At the r2SCAN meta-GGA level, Se_O in B4 zinc oxide (charge +2, atom: Zn with 4 O at 1.91 to 2.18 Å, 1 Se at 2.61 Å and 2 Zn at 2.72 Å, 2.6 Å from the defect) shows a ground-state Bader charge of Zn of 1.25 e and a defect-induced change in the Bader charge on zinc of -0.02 e.
At the r2SCAN on r2SCAN+rVV10 geometries level, a surface Zn atom (bonded to 3 O, and to O of the adsorbate; 1.6 Å below the adsorbate-free surface's top heavy atom) beside intact adsorbed hexafluoroacetylacetone (enol) on bare a-InGaZnO4 (coverage 0.86 per nm²) (remark: one small patch, and a learned potential made the glass; at best metastable, as a reacted form is lower; a bond of the surface opens) shows a Bader charge on Zn in the ground state of 1.33 e and a Bader charge on core-ionised Zn, counting the hole's positive charge of 1.93 e.